Calculated properties

Calculations on a neutral Sn-on-Ni antisite in Ni3InSnSe2 (space group R-3m) (28-atom cell) with HISS yield a N(E) within ~0.4 eV of E_F of 0.285 states/eV per atom. Calculations on Ta2Sn (space group I4/mmm, tetragonal) with GGA-PBEsol yield a formation enthalpy of -0.06 eV per atom. With optB88-vdW, we obtain for neutral interstitial selenium in Y8P3Se4S (space group R-3m, rhombohedral) (32-atom supercell, referenced to the pure elements) (remark: doubtful: it includes the strain energy of another functional's geometry) a defect formation energy of 2.49 eV. With MEAM (force field), we obtain for the (001) facet of Pd4Ni (space group I4/mmm, tetragonal) (9.3-Å-thick slab) a specific surface energy of 1.74 J m-2.